HfN in Fm-3m, Ar interstitial (Ar_i), Ar kicks one N atom off its site and occupies it, Ar pressure of 1 bar, assuming no compound formation; r2SCAN+rVV10 on rescaled r2SCAN geometries (remark: not checked against measurements; the small cell strains the interstitial, raising its energy); common logarithm of the equilibrium Ar-to-host atom ratio in solid solution at 100 °C: -192.7; common logarithm of the equilibrium Ar-to-host atom ratio in solid solution at 400 °C: -109.8; common logarithm of the equilibrium Ar-to-host atom ratio in solid solution at 800 °C: -71.4